DFT results

According to DFT (r2SCAN), Zn₅CaO₆ (space group P31m, No. 157) has a wavenumber of the lowest-lying optical phonon at the Brillouin zone centre (negative if imaginary) of 97.60 1/cm, a direction-averaged lattice contribution to the thermal conductivity at 300 K of 12.88 W/m-K, a phonon thermal conductivity perpendicular to the c-axis at 300 K of 12.35 W/m-K and a Tr(κL)/3 at 300 K with zero isotopic mass variance of 13.43 W/m-K.
At the PET-MAD-S 1.6 (machine-learned potential) level, PdVTi₂ (space group P4₂/mmc, No. 131) shows a wavenumber of the lowest-lying optical phonon at the Brillouin zone centre (negative if imaginary) of 125.7 1/cm.
At the PET-OMat-S (machine-learned potential) level, InAu₂Y₃ (space group P4/mmm, No. 123) (biaxially strained by -2% in the (100) plane) shows a wavenumber of the lowest-lying optical phonon at the Brillouin zone centre (negative if imaginary) of 45.62 1/cm.
According to SevenNet-l3i5 (machine-learned potential), MnAg8 (space group I4/mmm) (remark: not the ground state) has a wavenumber of the lowest-lying optical phonon at the Brillouin zone centre (negative if imaginary) of 81.04 1/cm.
At the DFT (r2SCAN) level, IrPbKH₆ (space group F4̄3m, No. 216) shows a wavenumber of the lowest-lying optical phonon at the Brillouin zone centre (negative if imaginary) of 46.82 1/cm.
At the PET-OMAD-S (machine-learned potential) level, Lu₃MgO (space group Pm3̄m, No. 221) (biaxially strained by +3% in the (111) plane) shows a wavenumber of the lowest-lying optical phonon at the Brillouin zone centre (negative if imaginary) of 86.93 1/cm.
According to DFT (r2SCAN), LuTi2TaO8 (space group I-4m2) has a wavenumber of the lowest-lying optical phonon at the Brillouin zone centre (negative if imaginary) of 108.1 1/cm, a direction-averaged lattice contribution to the thermal conductivity at 300 K of 2.953 W/m-K, a phonon thermal conductivity perpendicular to the c-axis at 300 K of 2.808 W/m-K, a c-axis κ_lat at 300 K of 3.241 W/m-K and a Tr(κL)/3 at 300 K with zero isotopic mass variance of 2.954 W/m-K.
At the SevenNet-l3i5 (machine-learned potential) level, GaCo₂Sr₂Ge (space group P4mm, No. 99) (keeping the Sr₂Ir₂GaGe lattice) (remark: doubtful: it relaxed to a cell whose proportions differ from the given one's by over 8%) shows a wavenumber of the lowest-lying optical phonon at the Brillouin zone centre (negative if imaginary) of 51.89 1/cm.
At the DFT (r2SCAN) level, Y₃LaSb₂Se₂ (space group Pm, No. 6) (biaxially strained by -1% in the (100) plane) shows a wavenumber of the lowest-lying optical phonon at the Brillouin zone centre (negative if imaginary) of 67.02 1/cm.
According to SevenNet-0 (machine-learned potential), VCaB₄ (space group P6/mmm, No. 191) has a wavenumber of the lowest-lying optical phonon at the Brillouin zone centre (negative if imaginary) of 176.6 1/cm.
According to DFT (r2SCAN), double perovskite WFeBa₂O₆ (space group Fm3̄m, No. 225) has a wavenumber of the lowest-lying optical phonon at the Brillouin zone centre (negative if imaginary) of 102.5 1/cm.
At the hybrid DFT (HSE06) level, InAgAu₂Co (space group P3m1, No. 156) shows a wavenumber of the lowest-lying optical phonon at the Brillouin zone centre (negative if imaginary) of 53.94 1/cm.
According to MACE-MPA-0 (machine-learned potential), Ag2NiSi (space group P63/mmc) has a wavenumber of the lowest-lying optical phonon at the Brillouin zone centre (negative if imaginary) of 69.93 1/cm.
At the DFT-PBEsol level, ordered Mg₀.₂₅Cd₀.₅Hg₀.₂₅Se (space group I4̄2m, No. 121) (under biaxial strain of +2.4% in the (001) plane, other dimensions fixed) shows a wavenumber of the lowest-lying optical phonon at the Brillouin zone centre (negative if imaginary) of 37.72 1/cm.
According to hybrid DFT (HSE06), RhFeSi₂ (space group P4/mmm, No. 123) (keeping the FeCoSi₂ lattice) has a wavenumber of the lowest-lying optical phonon at the Brillouin zone centre (negative if imaginary) of 166.0 1/cm.
According to DFT-PBEsol, Ag₂La₄O (space group I4/mmm, No. 139) has a wavenumber of the lowest-lying optical phonon at the Brillouin zone centre (negative if imaginary) of 54.86 1/cm.
According to DFT-PBEsol, LaTeO₃F (space group P1̄, No. 2) ([100] axis strained by +1%, remaining dimensions unchanged) has a wavenumber of the lowest-lying optical phonon at the Brillouin zone centre (negative if imaginary) of 35.18 1/cm, a mean electronic dielectric constant ε∞ of 3.308 and an isotropically averaged refractive index n(λ → ∞) of 1.819.
According to rVV10, tetragonal CHN has a wavenumber of the lowest-lying optical phonon at the Brillouin zone centre (negative if imaginary) of 215.4 1/cm.
According to HSE06+D3(BJ), Bi₂S₂Se (space group R3̄m, No. 166) (under uniaxial strain of +1.6% in the [11̄00] direction) has a wavenumber of the lowest-lying optical phonon at the Brillouin zone centre (negative if imaginary) of 45.13 1/cm.
At the CHGNet 0.3.0 (machine-learned potential) level, InZnY₂ (space group Fm3̄m, No. 225) (biaxially strained by +0.5% in the (110) plane) shows a wavenumber of the lowest-lying optical phonon at the Brillouin zone centre (negative if imaginary) of 50.16 1/cm.
According to DFT (r2SCAN), AlB₃PAs₃ (space group Pm, No. 6) has a wavenumber of the lowest-lying optical phonon at the Brillouin zone centre (negative if imaginary) of 71.75 1/cm.
At the DFT (LDA) level, graphite (C) (space group P6₃/mmc, No. 194) (under uniaxial strain of +1% in the [11̄00] direction) shows a wavenumber of the lowest-lying optical phonon at the Brillouin zone centre (negative if imaginary) of 45.21 1/cm.
According to HSE12, AuBaGe₃ (space group I4mm, No. 107) has a wavenumber of the lowest-lying optical phonon at the Brillouin zone centre (negative if imaginary) of 80.41 1/cm.
At the PET-MAD-S 1.6 (machine-learned potential) level, LaInSe2 (space group P21) shows a wavenumber of the lowest-lying optical phonon at the Brillouin zone centre (negative if imaginary) of 10.04 1/cm.
According to hybrid DFT (HSE06), Bi₄PtPd₃La₄ (space group P4̄3m, No. 215) has a wavenumber of the lowest-lying optical phonon at the Brillouin zone centre (negative if imaginary) of 66.42 1/cm.
At the DFT-PBEsol level, Cu₃Ag₂KP₂ (space group R3̄m, No. 166) shows a wavenumber of the lowest-lying optical phonon at the Brillouin zone centre (negative if imaginary) of 54.93 1/cm.
At the PET-OMat-S (machine-learned potential) level, Ga₂InPAs₂ (space group I4̄m2, No. 119) shows a wavenumber of the lowest-lying optical phonon at the Brillouin zone centre (negative if imaginary) of 56.14 1/cm, a direction-averaged lattice contribution to the thermal conductivity at 300 K of 15.32 W/m-K, a phonon thermal conductivity perpendicular to the c-axis at 300 K of 16.82 W/m-K, a c-axis κ_lat at 300 K of 12.31 W/m-K and a Tr(κL)/3 at 300 K with zero isotopic mass variance of 15.43 W/m-K.
At the DFT (r2SCAN) level, Zr₂CaSO₈ (space group Cmmm, No. 65) shows a wavenumber of the lowest-lying optical phonon at the Brillouin zone centre (negative if imaginary) of 39.05 1/cm.
At the DFT (LDA) level, hexagonal Ge₂Bi₂Te₅ shows a wavenumber of the lowest-lying optical phonon at the Brillouin zone centre (negative if imaginary) of -25.78 1/cm.
According to BEEF-vdW, L12 Ni₃Ti (space group Pm3̄m, No. 221) has a wavenumber of the lowest-lying optical phonon at the Brillouin zone centre (negative if imaginary) of 194.7 1/cm.
At the DFT (r2SCAN) level, MgCN₂ (space group R3̄m, No. 166) (biaxially strained by +1% in the (112̄0) plane) shows a wavenumber of the lowest-lying optical phonon at the Brillouin zone centre (negative if imaginary) of 252.2 1/cm and a phonon thermal conductivity perpendicular to the c-axis at 300 K of 23.03 W/m-K.
According to PET-OMat-S (machine-learned potential), InAl2P2Sb (space group Cm) has a wavenumber of the lowest-lying optical phonon at the Brillouin zone centre (negative if imaginary) of 66.69 1/cm, a direction-averaged lattice contribution to the thermal conductivity at 300 K of 17.59 W/m-K and a Tr(κL)/3 at 300 K with zero isotopic mass variance of 17.70 W/m-K.